single gas-phase pair of neutral P and Cr atoms, ΔE = E_pair − ΣE_atom, lowest electronic state identified by scalar-relativistic MP2 (remark: not checked against measurements) => interaction potential at an internuclear distance of 0.2 Å 6983.8 eV, interaction potential at an internuclear distance of 0.25 Å 4474.0 eV, interaction potential at an internuclear distance of 0.3 Å 2964.8 eV, interaction potential at an internuclear distance of 0.35 Å 2008.8 eV, interaction potential at an internuclear distance of 0.4 Å 1409.9 eV, interaction potential at an internuclear distance of 0.45 Å 1023.1 eV
single gas-phase pair of neutral Na and Ca atoms, ΔE = E_pair − ΣE_atom, lowest electronic state identified by scalar-relativistic LDA (remark: not checked against measurements) => interaction potential at an internuclear distance of 0.4 Å 1030.0 eV, interaction potential at an internuclear distance of 0.45 Å 756.6 eV, interaction potential at an internuclear distance of 0.5 Å 553.4 eV, interaction potential at an internuclear distance of 0.6 Å 311.4 eV, interaction potential at an internuclear distance of 0.7 Å 189.4 eV, interaction potential at an internuclear distance of 0.8 Å 123.7 eV
single gas-phase pair of neutral Ru and Sb atoms, ΔE = E_pair − ΣE_atom, lowest electronic state identified by scalar-relativistic CCSD(T) (remark: not checked against measurements) => interaction potential at an internuclear distance of 1.6 Å 17.28 eV, interaction potential at an internuclear distance of 2 Å -0.074 eV, interaction potential at an internuclear distance of 2.2 Å -1.746 eV
single gas-phase pair of neutral F and Hf atoms, ΔE = E_pair − ΣE_atom, lowest electronic state identified by scalar-relativistic PBE0 (remark: not checked against measurements; lacks spin-orbit coupling, which matters here) => interaction potential at an internuclear distance of 0.8 Å 159.7 eV, interaction potential at an internuclear distance of 0.9 Å 92.69 eV, interaction potential at an internuclear distance of 1 Å 54.24 eV, interaction potential at an internuclear distance of 1.1 Å 30.61 eV, interaction potential at an internuclear distance of 1.2 Å 15.72 eV, interaction potential at an internuclear distance of 1.3 Å 6.241 eV
single gas-phase pair of neutral Tc and Os atoms, ΔE = E_pair − ΣE_atom, lowest electronic state identified by scalar-relativistic ωB97M-V (remark: not checked against measurements; lacks spin-orbit coupling, which matters here) => interaction potential at an internuclear distance of 1.8 Å -0.617 eV, interaction potential at an internuclear distance of 2 Å -1.685 eV
single gas-phase pair of neutral Ne and Ni atoms, ΔE = E_pair − ΣE_atom, lowest electronic state identified by scalar-relativistic CCSD(T) (remark: not checked against measurements) => interaction potential at an internuclear distance of 1.6 Å 2.213 eV, interaction potential at an internuclear distance of 1.8 Å 1.145 eV, interaction potential at an internuclear distance of 2.2 Å 0.389 eV, interaction potential at an internuclear distance of 2.4 Å 0.273 eV, interaction potential at an internuclear distance of 2.6 Å 0.192 eV
an isolated pair of neutral Cu and Se atoms, lowest electronic state found, relative to the separate atoms by scalar-relativistic MP2 (remark: not checked against measurements) => interaction potential at an internuclear distance of 0.25 Å 10068.8 eV, interaction potential at an internuclear distance of 0.8 Å 291.5 eV, interaction potential at an internuclear distance of 0.9 Å 166.2 eV, interaction potential at an internuclear distance of 1 Å 97.88 eV, interaction potential at an internuclear distance of 1.1 Å 59.20 eV, interaction potential at an internuclear distance of 1.2 Å 35.81 eV
an isolated pair of neutral S and Cr atoms, lowest electronic state found, relative to the separate atoms by scalar-relativistic r2SCAN (remark: not checked against measurements) => interaction potential at an internuclear distance of 0.5 Å 803.5 eV, interaction potential at an internuclear distance of 0.6 Å 473.5 eV, interaction potential at an internuclear distance of 0.7 Å 290.3 eV, interaction potential at an internuclear distance of 0.8 Å 173.7 eV, interaction potential at an internuclear distance of 0.9 Å 103.7 eV, interaction potential at an internuclear distance of 1 Å 63.83 eV
an isolated pair of neutral Fe and Ta atoms, lowest electronic state found, relative to the separate atoms by scalar-relativistic MP2 (remark: not checked against measurements; lacks spin-orbit coupling, which matters here) => interaction potential at an internuclear distance of 1 Å 116.2 eV, interaction potential at an internuclear distance of 1.1 Å 64.06 eV
single gas-phase pair of neutral Ar and Ag atoms, ΔE = E_pair − ΣE_atom, lowest electronic state identified by scalar-relativistic LDA (remark: not checked against measurements) => interaction potential at an internuclear distance of 0.25 Å 8895.5 eV, interaction potential at an internuclear distance of 0.3 Å 5931.2 eV, interaction potential at an internuclear distance of 0.35 Å 4062.1 eV, interaction potential at an internuclear distance of 0.4 Å 2833.4 eV, interaction potential at an internuclear distance of 0.45 Å 2042.3 eV, interaction potential at an internuclear distance of 0.5 Å 1510.9 eV
single gas-phase pair of neutral Mg and Cs atoms, ΔE = E_pair − ΣE_atom, lowest electronic state identified by scalar-relativistic Hartree-Fock (remark: not checked against measurements) => interaction potential at an internuclear distance of 0.2 Å 11426.0 eV, interaction potential at an internuclear distance of 0.25 Å 7059.7 eV, interaction potential at an internuclear distance of 0.3 Å 4709.0 eV, interaction potential at an internuclear distance of 0.35 Å 3269.5 eV, interaction potential at an internuclear distance of 0.4 Å 2312.6 eV, interaction potential at an internuclear distance of 0.45 Å 1679.1 eV
single gas-phase pair of neutral Si and Ga atoms, ΔE = E_pair − ΣE_atom, lowest electronic state identified by scalar-relativistic PBE0 (remark: not checked against measurements) => interaction potential at an internuclear distance of 0.2 Å 8274.4 eV, interaction potential at an internuclear distance of 0.25 Å 5184.4 eV, interaction potential at an internuclear distance of 0.3 Å 3388.3 eV, interaction potential at an internuclear distance of 0.35 Å 2283.8 eV, interaction potential at an internuclear distance of 0.4 Å 1590.0 eV, interaction potential at an internuclear distance of 0.45 Å 1145.8 eV
single gas-phase pair of neutral Sr and I atoms, ΔE = E_pair − ΣE_atom, lowest electronic state identified by scalar-relativistic LDA (remark: not checked against measurements) => interaction potential at an internuclear distance of 0.8 Å 607.2 eV, interaction potential at an internuclear distance of 0.9 Å 385.6 eV, interaction potential at an internuclear distance of 1 Å 256.4 eV, interaction potential at an internuclear distance of 1.1 Å 175.9 eV, interaction potential at an internuclear distance of 1.2 Å 122.1 eV, interaction potential at an internuclear distance of 1.3 Å 85.41 eV
isolated neutral Sb–Sb atom pair, ΔE = E_pair − ΣE_atom, lowest electronic state identified by scalar-relativistic r2SCAN (remark: not checked against measurements) => interaction potential at an internuclear distance of 2.4 Å -2.691 eV
an isolated pair of neutral O and Ge atoms, lowest electronic state found, relative to the separate atoms by scalar-relativistic LDA (remark: not checked against measurements) => interaction potential at an internuclear distance of 0.15 Å 8656.7 eV, interaction potential at an internuclear distance of 0.2 Å 4927.4 eV, interaction potential at an internuclear distance of 0.25 Å 3115.2 eV, interaction potential at an internuclear distance of 0.3 Å 2105.1 eV, interaction potential at an internuclear distance of 0.35 Å 1425.0 eV, interaction potential at an internuclear distance of 0.4 Å 983.2 eV
single gas-phase pair of neutral Sc and Te atoms, ΔE = E_pair − ΣE_atom, lowest electronic state identified by scalar-relativistic r2SCAN (remark: not checked against measurements) => interaction potential at an internuclear distance of 0.25 Å 11136.4 eV, interaction potential at an internuclear distance of 0.3 Å 7219.8 eV, interaction potential at an internuclear distance of 0.35 Å 4869.3 eV, interaction potential at an internuclear distance of 0.4 Å 3420.0 eV, interaction potential at an internuclear distance of 0.45 Å 2487.6 eV, interaction potential at an internuclear distance of 0.5 Å 1858.7 eV
single gas-phase pair of neutral P and I atoms, ΔE = E_pair − ΣE_atom, lowest electronic state identified by scalar-relativistic r2SCAN (remark: not checked against measurements) => interaction potential at an internuclear distance of 0.25 Å 8372.7 eV, interaction potential at an internuclear distance of 0.3 Å 5591.3 eV, interaction potential at an internuclear distance of 0.35 Å 3836.3 eV, interaction potential at an internuclear distance of 0.4 Å 2694.7 eV, interaction potential at an internuclear distance of 0.45 Å 1955.1 eV, interaction potential at an internuclear distance of 0.5 Å 1462.1 eV
an isolated pair of neutral Cs and Hg atoms, lowest electronic state found, relative to the separate atoms by scalar-relativistic r2SCAN (remark: not checked against measurements) => interaction potential at an internuclear distance of 2.6 Å 1.528 eV, interaction potential at an internuclear distance of 2.8 Å 0.916 eV, interaction potential at an internuclear distance of 3 Å 0.472 eV, interaction potential at an internuclear distance of 3.25 Å 0.149 eV, interaction potential at an internuclear distance of 3.5 Å -0.007 eV, interaction potential at an internuclear distance of 3.75 Å -0.075 eV
single gas-phase pair of neutral Y and Pb atoms, ΔE = E_pair − ΣE_atom, lowest electronic state identified by scalar-relativistic MP2 (remark: not checked against measurements; lacks spin-orbit coupling, which matters here) => interaction potential at an internuclear distance of 1.1 Å 188.8 eV, interaction potential at an internuclear distance of 1.2 Å 126.6 eV, interaction potential at an internuclear distance of 1.3 Å 86.18 eV, interaction potential at an internuclear distance of 1.4 Å 59.12 eV, interaction potential at an internuclear distance of 1.5 Å 40.32 eV, interaction potential at an internuclear distance of 1.6 Å 27.31 eV
single gas-phase pair of neutral H and Mo atoms, ΔE = E_pair − ΣE_atom, lowest electronic state identified by scalar-relativistic MP2 (remark: not checked against measurements) => interaction potential at an internuclear distance of 0.3 Å 386.5 eV, interaction potential at an internuclear distance of 0.35 Å 278.2 eV, interaction potential at an internuclear distance of 0.4 Å 203.6 eV, interaction potential at an internuclear distance of 0.45 Å 150.4 eV, interaction potential at an internuclear distance of 0.5 Å 111.9 eV, interaction potential at an internuclear distance of 0.6 Å 63.31 eV
single gas-phase pair of neutral O and Bi atoms, ΔE = E_pair − ΣE_atom, lowest electronic state identified by scalar-relativistic LDA (remark: not checked against measurements) => interaction potential at an internuclear distance of 0.2 Å 10432.7 eV, interaction potential at an internuclear distance of 0.25 Å 6487.3 eV, interaction potential at an internuclear distance of 0.3 Å 4198.8 eV, interaction potential at an internuclear distance of 0.35 Å 2838.3 eV, interaction potential at an internuclear distance of 0.4 Å 1994.8 eV, interaction potential at an internuclear distance of 0.45 Å 1440.9 eV
single gas-phase pair of neutral Cr and Au atoms, ΔE = E_pair − ΣE_atom, lowest electronic state identified by scalar-relativistic Hartree-Fock (remark: not checked against measurements) => interaction potential at an internuclear distance of 2.2 Å 0.409 eV
single gas-phase pair of neutral O and I atoms, ΔE = E_pair − ΣE_atom, lowest electronic state identified by scalar-relativistic Hartree-Fock (remark: not checked against measurements) => interaction potential at an internuclear distance of 0.5 Å 863.1 eV, interaction potential at an internuclear distance of 0.6 Å 490.5 eV, interaction potential at an internuclear distance of 0.7 Å 296.8 eV, interaction potential at an internuclear distance of 0.8 Å 188.3 eV, interaction potential at an internuclear distance of 0.9 Å 121.0 eV, interaction potential at an internuclear distance of 1 Å 74.43 eV
an isolated pair of neutral Y and Bi atoms, lowest electronic state found, relative to the separate atoms by scalar-relativistic PBE0 (remark: not checked against measurements; lacks spin-orbit coupling, which matters here) => interaction potential at an internuclear distance of 1.1 Å 196.9 eV, interaction potential at an internuclear distance of 1.2 Å 133.3 eV, interaction potential at an internuclear distance of 1.3 Å 91.57 eV, interaction potential at an internuclear distance of 1.4 Å 63.10 eV, interaction potential at an internuclear distance of 1.5 Å 43.40 eV, interaction potential at an internuclear distance of 1.6 Å 29.84 eV
single gas-phase pair of neutral Cd and Ba atoms, ΔE = E_pair − ΣE_atom, lowest electronic state identified by scalar-relativistic Hartree-Fock (remark: not checked against measurements) => interaction potential at an internuclear distance of 2.4 Å 3.590 eV, interaction potential at an internuclear distance of 2.6 Å 2.192 eV, interaction potential at an internuclear distance of 2.8 Å 1.361 eV, interaction potential at an internuclear distance of 3 Å 0.893 eV, interaction potential at an internuclear distance of 3.25 Å 0.625 eV, interaction potential at an internuclear distance of 3.5 Å 0.400 eV
an isolated pair of neutral Sb and I atoms, lowest electronic state found, relative to the separate atoms by scalar-relativistic PBE0 (remark: not checked against measurements) => interaction potential at an internuclear distance of 1.4 Å 63.57 eV, interaction potential at an internuclear distance of 1.5 Å 43.51 eV, interaction potential at an internuclear distance of 1.6 Å 29.44 eV, interaction potential at an internuclear distance of 1.8 Å 12.39 eV, interaction potential at an internuclear distance of 2 Å 3.915 eV, interaction potential at an internuclear distance of 2.2 Å -0.108 eV
single gas-phase pair of neutral O and Ta atoms, ΔE = E_pair − ΣE_atom, lowest electronic state identified by scalar-relativistic LDA (remark: not checked against measurements; lacks spin-orbit coupling, which matters here) => interaction potential at an internuclear distance of 1.4 Å -6.364 eV, interaction potential at an internuclear distance of 1.5 Å -8.850 eV
an isolated pair of neutral Al and La atoms, lowest electronic state found, relative to the separate atoms by scalar-relativistic CCSD(T) (remark: not checked against measurements) => interaction potential at an internuclear distance of 1.3 Å 48.38 eV, interaction potential at an internuclear distance of 1.4 Å 32.92 eV, interaction potential at an internuclear distance of 1.5 Å 22.15 eV, interaction potential at an internuclear distance of 1.6 Å 14.76 eV, interaction potential at an internuclear distance of 1.8 Å 6.238 eV, interaction potential at an internuclear distance of 2 Å 2.161 eV
single gas-phase pair of neutral B and Ge atoms, ΔE = E_pair − ΣE_atom, lowest electronic state identified by scalar-relativistic LDA (remark: not checked against measurements) => interaction potential at an internuclear distance of 0.1 Å 11152.5 eV, interaction potential at an internuclear distance of 0.125 Å 7728.9 eV, interaction potential at an internuclear distance of 0.15 Å 5585.5 eV, interaction potential at an internuclear distance of 0.2 Å 3167.9 eV, interaction potential at an internuclear distance of 0.25 Å 1962.9 eV, interaction potential at an internuclear distance of 0.3 Å 1309.4 eV
single gas-phase pair of neutral Ca and Sr atoms, ΔE = E_pair − ΣE_atom, lowest electronic state identified by scalar-relativistic LDA (remark: not checked against measurements) => interaction potential at an internuclear distance of 0.6 Å 788.2 eV, interaction potential at an internuclear distance of 0.7 Å 493.9 eV, interaction potential at an internuclear distance of 0.8 Å 318.8 eV, interaction potential at an internuclear distance of 0.9 Å 207.9 eV, interaction potential at an internuclear distance of 1 Å 137.7 eV, interaction potential at an internuclear distance of 1.1 Å 94.21 eV
single gas-phase pair of neutral Ne and I atoms, ΔE = E_pair − ΣE_atom, lowest electronic state identified by scalar-relativistic PBE0 (remark: not checked against measurements) => interaction potential at an internuclear distance of 0.2 Å 9507.0 eV, interaction potential at an internuclear distance of 0.25 Å 5857.5 eV, interaction potential at an internuclear distance of 0.3 Å 3883.3 eV, interaction potential at an internuclear distance of 0.35 Å 2711.4 eV, interaction potential at an internuclear distance of 0.4 Å 1935.7 eV, interaction potential at an internuclear distance of 0.45 Å 1398.4 eV
single gas-phase pair of neutral Rb and Ta atoms, ΔE = E_pair − ΣE_atom, lowest electronic state identified by scalar-relativistic CCSD(T) (remark: not checked against measurements; lacks spin-orbit coupling, which matters here; less sure, as one determinant describes the pair poorly) => interaction potential at an internuclear distance of 2 Å 4.398 eV, interaction potential at an internuclear distance of 2.2 Å 2.132 eV